Computed values

DFT (PBEsol) run on trigonal Pb₆S₅Se in P-3m1 (remark: doubtful: the gap is so narrow that the bands may be inverted) finished: electron band mass = 0.12 m₀
DFT (LDA) run on Al4PAs3 in Pmm2 finished: electron band mass = 0.30 m₀